Calculated properties

hybrid DFT (HSE06) predicts that a neutral Zn-on-Sb antisite in Zn3SbI3 (space group Pm) (28-atom cell, from the pure elements) (remark: doubtful: it includes the strain energy of another functional's geometry) has a formation energy of 2.72 eV. SevenNet-l3i5 (machine-learned potential) gives WRh₃ (space group No. 59) (remark: without LO-TO splitting) a highest phonon wavenumber at q = 0 (without LO–TO splitting) of 217 cm⁻¹. PET-MAD-S 1.6 (machine-learned potential) gives Nb₄MoW₃B₄ (space group No. 8) an isotropic aggregate VS of 3.717 km/s and a Debye temperature from elastic constants of 522.3 K. vdW-DF-cx gives Ge₄Ga₄Bi₄SeS₃ (space group No. 156) (remark: doubtful: it includes the strain energy of another functional's geometry) a formation energy referenced to the P3m1 phases of GeGaBiSe and GeGaBiS of -0.696 meV atom⁻¹. DFT-PBEsol gives Ba₂AgSbO₆ (space group No. 87) a bulk modulus of 111 GPa. HSE06+D3(BJ) predicts that TiSn₃SSe₇ (space group No. 6) has a computed E_LUMO − E_HOMO of 0.082 eV. HSE06@PBE gives a N dopant on an O site in matlockite-type yttrium oxychloride (1 in 8) a computed maximum gap around the Fermi energy of 3.619 eV, a computed E_LUMO − E_HOMO of 1.950 eV, a net μ_spin per cell of 1 μ_B and a maximum atom-resolved spin moment of 0.255 μ_B. hybrid DFT (HSE06) gives the (100) YCo₂Ge₂ surface (space group No. 129) (4.0 Å film) (remark: doubtful: it includes the strain energy of another functional's geometry) a surface energy of 1.64 J m⁻².